DFT results

MgNi$_{3}$B$_{4}$O$_{10}$ in No. 1
functional: r²SCAN+U
largest longitudinal piezoelectric stress coefficient: 0.15 C/m²
largest longitudinal piezoelectric strain coefficient: 0.9 pC/N
largest piezoelectric shear coefficient: 2.1 pC/N
hydrostatic piezoelectric coefficient: 0.2 pC/N
largest transverse coefficient e31,f of a clamped film: 0.18 C/m²